Formula & Symmetry & Case & Functional & Remark & Result \\
\hline
amorphous hydrogenated silicon with 10 at.% hydrogen content (simulated as H$_{12}$Si$_{108}$) & - & reaction Si-H + H2 → Si-H + H2 of one molecule with one Si-H bond, at one 1.5 Å bond picked for a low product, with the attacked Si bonded to 1 H and 3 Si, and the leaving H to 1 Si & r²SCAN+rVV10 & not checked against measurements; a learned potential made the glass; some cells of the glass have a lower form; counted from a lower form of the glass & energy of the pre-reaction complex relative to the gas-phase molecule and the bare glass -0.13 eV \\
H interstitial in low-density amorphous InGaZnO$_4$ (5.24 g/cm³) & - & 168-atom model no. 4 & HSE06 (relaxed in HSE06) + transition-state theory with r²SCAN prefactors & a learned potential made the glass; the activation energy is too high, to judge by measurements & log10 of the defect diffusion coefficient in cm²/s for charge state +1 at 100 °C -19.1; log10 of the defect diffusion coefficient in cm²/s for charge state +1 at 200 °C -15.6; log10 of the defect diffusion coefficient in cm²/s for charge state +1 at 300 °C -13.3; log10 of the defect diffusion coefficient in cm²/s for charge state +1 at 400 °C -11.7 \\
Cu at the fcc Ir Σ5 (210)[001] symmetric tilt GB & - & solute on the roomiest Ir site, 0.83 nm² of boundary per solute atom & r²SCAN & this method missed its lab check & E$_{seg}$ relative to a substitutional site in bulk Ir (negative if bound) -0.09 eV \\
gas-phase reaction Pd(MeCp)(allyl) → Pd(allyl) + MeCp & - & - & PBE0-D3(BJ) & not checked against measurements & BDE at 298 K 297.0 kJ mol⁻¹; ΔS(298 K, 1 bar) for the reaction 208 J/(mol K) \\
pristine MgO(100) & - & C atom (bonded to 2 C and N) of intact adsorbed aniline, adsorbed at an areal density of 0.71/nm² & r²SCAN+rVV10 & - & shortest C–C bond length 1.39 Å; largest bonded C–C distance 1.40 Å; carbon–nitrogen bond length 1.40 Å; height z (z = 0 at the top heavy atom of the adsorbate-free surface) 2.8 Å \\
Cl substituting for Co at the coincidence interface of Si-terminated CoSi2(111) with Si-terminated 3C-SiC(111) & - & one solute per 1.10 nm² of interface, lattice-matched at 9:13 surface cells with a 13.9° twist, mismatch strain of 1.5% and 1.5% taken up by SiC & GGA-PBEsol & not checked against measurements; an idealized interface, with no sites tried inside the SiC; a lower, rearranged form isn't counted & energy of the solute at its most stable segregation site minus that on a substitutional site in bulk CoSi$_2$ -0.86 eV \\
isolated slab with 6 metal-atom layers built from bulk ferroelectric Pca21 Hf$_{0.5}$Zr$_{0.5}$O$_2$ in the (111) orientation & - & adsorbed OH⁻/H⁺ pairs at 1 per 45 Å² (anion on the positive face, cation on the negative), alternately stacked Hf and Zr planes, polar direction parallel to c & r²SCAN+rVV10 & not checked against measurements & average bond distance in metal layer 1 counting from the positively polarised surface 2.141 Å; average bond distance in metal layer 2 counting from the positively polarised surface 2.139 Å; average bond distance in metal layer 3 counting from the positively polarised surface 2.141 Å; average bond distance in metal layer 4 counting from the positively polarised surface 2.139 Å; average bond distance in metal layer 5 counting from the positively polarised surface 2.139 Å; average bond distance in metal layer 6 counting from the positively polarised surface 2.119 Å \\
wurtzite AlN & P63mc & Au on Al's site, charge -2, no free-carrier scattering, 1e20 defects/cm³ & PBEsol (partly with r²SCAN force constants) + T-matrix and Boltzmann transport & the same calculation in r2SCAN missed its lab check on dopants that give free carriers; from a small supercell, whose images affect the defect strongly; rough, as an atom is too loosely held to be harmonic & average phonon-defect relaxation rate 1/τ at 2 THz, mass mismatch only 11 ns⁻¹; average phonon-defect relaxation rate 1/τ at 3 THz, mass mismatch only 280 ns⁻¹; average phonon-defect relaxation rate 1/τ at 4 THz, mass mismatch only 370 ns⁻¹; average phonon-defect relaxation rate 1/τ at 6 THz, mass mismatch only 69 ns⁻¹; average phonon-defect relaxation rate 1/τ at 8 THz, mass mismatch only 65 ns⁻¹; average phonon-defect relaxation rate 1/τ at 12 THz, mass mismatch only 73 ns⁻¹ \\
Ru & P6$_3$/mmc, hexagonal & Ti in solid solution & PBEsol on r²SCAN geometries & the same calculation in r2SCAN missed its lab check on differences between solutes & activation energy for vacancy-mediated diffusion at equilibrium, referenced to the most stable site 5.29 eV \\
bare amorphous Al$_2$O$_3$ substrate & - & full inhibitor layer of aniline (bound by aniline → C6H6N* + H*), surface cell area 1.11 nm², 2.7 molecules nm⁻² & r²SCAN+rVV10 & one patch of a glass that a learned potential made & slab highest occupied molecular orbital (HOMO) energy, E − E$_{vac}$ -4.69 eV; conduction band minimum of the slab relative to vacuum -1.76 eV \\
Ru on Hf's site in a stack of amorphous HfO2 between Ru(0001) electrodes & - & N = 10.5×10¹³ cm⁻², 2.1 Å from the electrode's outermost plane at interface 1, site with 5 O and 3 Ru bonds & r²SCAN & one site in one model; includes another atom's leaving its site & change in the electrode's Bader electron count caused by the defect -1.14; d(Ru–O), shortest bond of the Ru atom 2 Å; Bader effective charge of the Ru atom (negative = electrons gained) 0.73 e \\
the Zr vacancy on Al/Zr-terminated L12 Al3Zr(100) & - & ideal cut, lowest-energy termination & PBEsol + transition-state theory with r²SCAN vibrations & the same calculation in r2SCAN missed its lab check on pure metals' adatoms; an unusually large prefactor, for which the harmonic approximation is untested & log10[D$_{defect}$ (cm²/s)] at T = 300 °C -24.2; log10 [δ_sD_s (cm³/s)], 100 °C, stoichiometric compound -53.5; log10 [δ_sD_s (cm³/s)], 300 °C, stoichiometric compound -37.0; log10 [δ_sD_s (cm³/s)], 400 °C, stoichiometric compound -32.4 \\
aqueous cleavage of the In-O bond of In(OH)2(H2O)-OSn(OH)3 (a cluster model of an oxide of In, Ga, Zn or Sn, such as IGZO or ITO) by HF & - & 3 extra explicit H2O, [etchant] = 1 M, incoming ligand coordinates to the metal first & r²SCAN-D4/SMD//B3LYP-D4 & this method missed its lab check; the change with temperature is unreliable; the metal has fewer neighbors than in many solids, so may react far more easily than its film; the metal may hold too few waters; ωB97M-V's barriers on metals are below measured ones; forms with a further bridge, which can be much lower, were left out & log10 k (Eyring, per bond, k in s⁻¹, 80 °C, 1 M etchant) 6.1 \\
clean RuAl(110) with adsorbed SiBr$_4$ & - & molecular adsorption, coverage 1.00 nm⁻² & rev-vdW-DF2 & the same calculation in r2SCAN+rVV10 missed its lab check; at best metastable, as a reacted form is lower in r2SCAN+rVV10 & adsorption energy, negative when adsorption is favourable -1.15 eV \\
gas-phase dissociative electron attachment e⁻ + SbH2(tBu) → SbH(tBu) + H⁻ & - & - & r²SCAN-D4//ωB97X-D3(BJ) & not checked against measurements & thermochemical threshold at 0 K 2.06 eV \\
GaMe3 adsorbed on amorphous SiO2 with 4.1 Si-CH3 per nm² & - & coverage 0.69 per nm², intact & ωB97M-V//r²SCAN+rVV10 & not checked against measurements; one small patch, and a learned potential made the glass; at best metastable, as a reacted form is lower in r2SCAN+rVV10 & adsorption energy, negative when adsorption is favourable -0.64 eV \\